## Mg2RuSn (space group P63/mmc), neutral Sn-on-Mg antisite, 32-atom cell
PBEsol results
remark: doubtful: the average over energy may be far from the value at the Fermi level itself, and can even change the other way
electronic density of states near the Fermi level (within about 0.4 eV): 0.567 states/eV per atom

## Ba$_2$VS$_4$ (space group P2$_1$/m), neutral S-site vacancy (site 2 of 3), 28-site supercell
r²SCAN results
average displacement of first-nearest-neighbor atoms away from the defect site: 0.194 angstrom
largest atomic shift in the host crystal: 0.299 angstrom

## In$_2$TeS (space group Pmn2$_1$)
r²SCAN results
remark: doubtful: it relaxed to a cell whose proportions differ from the given one's by over 8%
cell volume per atom: 30.1 Å3/atom

## Pb$_2$STe (space group P$\bar{1}$)
HSE06 results
calculated largest gap near E$_F$: 1.045 eV
calculated HOMO-LUMO energy gap ΔE$_{HL}$: 1.045 eV